[optB88-vdW] tetragonal Cu2MgPbTe4 (space group I-42m, #121) (remark: doubtful: it includes the strain energy of another functional's geometry): energy of formation = -0.3 eV per atom
[PBEsol] YAuO2 (space group R-3m): energy of formation = -2.3 eV per atom
[HSE06] tetragonal CuLa2NZn (space group P4/mmm, #123): energy of formation = -0.5 eV per atom
[MACE-MPA-0 (machine-learned potential)] tetragonal HfRu2Sb2Zr (space group P-4m2, #115): energy of formation = -0.6 eV per atom
[rev-vdW-DF2] triclinic NbS8SnTaTi (space group P-1, #2): energy of formation = -1.0 eV per atom
[LDA] monoclinic Ga2S3Te2 (space group C2/m, #12): energy of formation = -0.4 eV per atom
[r²SCAN+SOC] cubic IrMgZn2 (space group Fm-3m, #225): energy of formation = -0.3 eV per atom
[rVV10] monoclinic NbS4W (space group P2/m, #10): energy of formation = -0.9 eV per atom